DFT results

Q: What does DFT-PBE give for FeCo2 in P-3m1?
A: The N(E) within ~0.2 eV of EF is 0.974 states/eV per atom, the mean magnitude of the group velocity on the Fermi surface is 3.130 10⁵ m/s, the spin polarization around the Fermi energy is -63.45 % and the highest spin moment of any atom is 2.482 μ_B.

Q: What does DFT-PBEsol give for a neutral copper antisite on the aluminum site (Cu_{Al}) in AuCuAl4 in I422 (24 atoms per supercell, pure elements as reference)?
A: The formation energy is 0.6 eV.

Q: What does DFT (LDA) give for a neutral cobalt antisite on the titanium site (Co_{Ti}) in TiNbCo4 in F-43m (24 atoms per supercell)?
A: The N(E) within ~0.4 eV of EF is 1.422 states/eV per atom.

Task: estimate the DFT-PBEsol result for TaNb3Bi4 in C2.
Answer: energy of mixing ΔE_mix (reference states: NbBi and TaBi, both in space group I41md) -1.459 meV per atom

Q: What does DFT-PBE give for Ga2AlAs3 in Imm2?
A: The E_f is -0.4 eV atom⁻¹.

Task: estimate the SevenNet-l3i5 (machine-learned potential) result for indium replacing cadmium (In_{Cd}) in CdS in Imm2 (-1% biaxial strain in the (110) plane, 1/16 doping).
Answer: substitutional energy 0.1 eV

Task: estimate the DFT-PBEsol result for strontium replacing lanthanum (Sr_{La}) in α-ThSi2-type LaSi2 (1 in every 10 substituted).
Answer: N(E) within ~0.4 eV of EF 0.475 states/eV per atom

Task: estimate the DFT-PBE result for an isolated sheet of Sr3CaCd4Br16.
Answer: E_vac − E_VBM 7.4 eV